Computed values

Crystal & Symmetry & Theory & Result \\
\hline
Mn5Rh6In & Immm & r2SCAN & plasma frequency 3.04 eV; rms Fermi velocity 2.99 ×10⁵ m/s; resistivity times mean free path 17.6 ×10⁻¹⁶ Ω m²; lowest plasma frequency 1.94 eV; highest plasma frequency 3.60 eV; resistivity times mean free path along best axis 12.6 ×10⁻¹⁶ Ω m² \\
La$_2$NiRh$_3$Ge$_4$ & P$\bar{4}$m2 & r2SCAN & plasma frequency 3.92 eV; rms Fermi velocity 4.30 ×10⁵ m/s; resistivity times mean free path 14.6 ×10⁻¹⁶ Ω m²; lowest plasma frequency 2.07 eV; highest plasma frequency 4.57 eV; resistivity times mean free path along best axis 10.8 ×10⁻¹⁶ Ω m² \\
MnCoRhGa & F$\bar{4}$3m & r2SCAN & plasma frequency 3.48 eV; rms Fermi velocity 4.94 ×10⁵ m/s; resistivity times mean free path 20.6 ×10⁻¹⁶ Ω m² \\
CrSn$_2$ & Fddd & r2SCAN & plasma frequency 2.74 eV; rms Fermi velocity 3.47 ×10⁵ m/s; resistivity times mean free path 24.8 ×10⁻¹⁶ Ω m²; lowest plasma frequency 2.43 eV; highest plasma frequency 3.00 eV; resistivity times mean free path along best axis 20.8 ×10⁻¹⁶ Ω m² \\